DFT results

cubic yttria, valence-band holes / HSE06 + spin-orbit coupling / thermoelectric power at 900 K and a carrier density of 1e+18 cm⁻³ 836 μV/K / thermoelectric power at 900 K and a carrier density of 1e+19 cm⁻³ 638 μV/K / thermoelectric power at 900 K and a carrier density of 1e+20 cm⁻³ 439 μV/K / thermoelectric power at 900 K and a carrier density of 1e+21 cm⁻³ 241 μV/K
Ca5SnS6 (space group C2/m, monoclinic) / DFT-r2SCAN / vibrational Helmholtz energy A_vib at 50 K 34 meV per atom / vibrational Helmholtz energy A_vib at 100 K 31 meV per atom / vibrational Helmholtz energy A_vib at 200 K 15 meV per atom / vibrational Helmholtz energy A_vib at 298 K -12 meV per atom / vibrational Helmholtz energy A_vib at 600 K -137 meV per atom / vibrational Helmholtz energy A_vib at 1000 K -362 meV per atom
BaCaGe (space group Pnma, orthorhombic) / HSE06 + spin-orbit coupling / undoped electrical conductivity over relaxation time along the a axis at 600 K 0.0066 ×10¹⁸ per Ω m s / undoped electrical conductivity over relaxation time along the a axis at 900 K 0.098 ×10¹⁸ per Ω m s / b-axis electrical conductivity per relaxation time σ/τ of the undoped material at 600 K 0.016 ×10¹⁸ per Ω m s / b-axis electrical conductivity per relaxation time σ/τ of the undoped material at 900 K 0.25 ×10¹⁸ per Ω m s / conductivity-to-relaxation-time ratio (undoped, c direction, 600 K) 0.0064 ×10¹⁸ per Ω m s / conductivity-to-relaxation-time ratio (undoped, c direction, 900 K) 0.099 ×10¹⁸ per Ω m s
LiHo3Ge2O8F2 (space group C2/c, monoclinic), for T = 600 K / DFT-r2SCAN / phonon thermal conductivity in the a direction inside one 100 nm grain 1.4 W/(m·K) / b-axis lattice thermal conductivity of a single 100 nm grain 1.4 W/(m·K) / intragranular κ_lat along the c axis (grain size 100 nm) 1.5 W/(m·K)
Ba3Nb4O12 (space group Im-3m, cubic) / DFT-r2SCAN / λ_ep 0.23 / relative contribution of the three lowest phonon branches to λ 3 % / T_c 0.00 K / superconducting critical temperature T_c (anisotropic calculation) 0.00 K / phonon-enhanced Sommerfeld coefficient 11 mJ/(K² mol of formula units) / N(E_F) for both spins 0.20 per eV per atom
Mn2P2S7 (space group C2, monoclinic), for T = 300 K / DFT-r2SCAN / upper cut-off frequency enclosing 50% of the integrated spectral thermal conductivity κ(ω) for 100 nm grains 40 cm⁻¹ / upper cut-off frequency enclosing 90% of the integrated spectral thermal conductivity κ(ω) for 100 nm grains 112 cm⁻¹
FeSbO4 (space group Cmmm), at 300 K / r²SCAN+U / median group speed of heat-carrying modes in the direction of best heat conduction 3.5 km s⁻¹ / median τ_ph (heat carriers, highest-κ direction) 11 ps
ordered Sr0.25Ca0.75F2 (space group Pm-3m, cubic), for T = 300 K / DFT-r2SCAN / κ_lat 5.6 W/(m·K) / lattice thermal conductivity κ_pure of isotopically pure material 5.6 W/(m·K) / lattice thermal conductivity at a grain size of 100 nm 4.4 W/(m·K) / thermal diffusivity of the lattice 2.2 mm²/s / C_V 2.59 MJ/(m³ K) / specific-heat-weighted anharmonic phonon linewidth in percent of frequency 3.1
Rb2Li2SiO4 (space group P-1, triclinic) / DFT-r2SCAN / one-dimensional rms displacement of Rb atoms at 0 K 0.051 Å / one-dimensional rms displacement of Li atoms at 0 K 0.079 Å / one-dimensional rms displacement of Si atoms at 0 K 0.044 Å / one-dimensional rms displacement of O atoms at 0 K 0.062 Å
LaMnSbO6 (space group P312, trigonal), for T = 300 K / r²SCAN+U / a-axis lattice thermal conductivity 9.2 W/(m·K) / b-direction phonon thermal conductivity k_ph 9.2 W/(m·K) / lattice thermal conductivity along [001] 7.2 W/(m·K)
MgB2O4 (space group C2/c) / DFT-r2SCAN / average frequency weighted by the Mg partial VDOS 315 cm⁻¹ / average frequency weighted by the B partial VDOS 846 cm⁻¹ / average frequency weighted by the O partial VDOS 592 cm⁻¹
Sc2AsTe (space group R-3m, rhombohedral) / PBEsol + spin-orbit coupling / phonon energy at 50% accumulation of the 77 K electrical resistivity 15 meV